Computed values

1. KAuS2 [P4/mbm], element: K: PBEsol, harmonic lowest optical phonon at Γ (negative if imaginary) by PBEsol 22 cm⁻¹, highest phonon at Γ without the LO shift by PBEsol 328 cm⁻¹, lowest phonon among the waves that double the cell (negative if imaginary) by PBEsol 21 cm⁻¹, most imaginary phonon (negative, or 0 if there is none) by PBEsol 0 cm⁻¹, top of the phonon spectrum by PBEsol 357 cm⁻¹, mean phonon frequency by PBEsol 175 cm⁻¹
2. natrochalcite NaCu2H3S2O10: r2SCAN meta-GGA volume 9.9 Å³/atom